DFT results

Compound	Space group	Functional	ρ [g/cm3]	Mean distance to the closest neighbouring atom [Å]	Length of lattice vector a [Å]	c [Å]	avg. NN distance at the Ge site (22 neighbors) [Å]
GeLa3N2	I4/mmm	DFT-r2SCAN	5.973	2.604	4.822	12.37	3.906